Computed values

At the ωB97M-V/SMD//B3LYP-D4 level, the transition state in the aqueous oxidation of the Ge-Ge bond of Ge(SiH3)2(OH)-GeH3 (a cluster model of SiGe) by peracetic acid (3 further explicit waters, etchant at 1 mol/L, one-step oxidation; at this point: 3 Ge-O bonds form, Ge-Ge breaks and O-O breaks) (remark: probably too high, as this functional overestimates saddles with a long O-O bond) shows a Wiberg bond order between the central Ge and the leaving Ge of 0.67, a charge of the central Ge in Knizia's intrinsic atomic orbital scheme of 0.44 e and an IAO-derived partial atomic charge on the Ge being displaced of 0.34 e.
According to transition-state theory on HSE06-D3(BJ)//r2SCAN+rVV10, the reaction Hacac → acac* + H* (by O-H scission, opening one of the surface's Si-Si bonds; Hacac = acetylacetone (enol)) on H/Si(100)-(2×1) at one H per dimer atom (surface cell area 1.18 nm², p = 10 Pa) (remark: r2SCAN+rVV10 missed its lab check on sticking probabilities; the saddle may be that of another motion; with estimated vibrations) has a common logarithm of the forward reaction rate coefficient (per second, from the adsorbed state) at 250 °C of -0.6.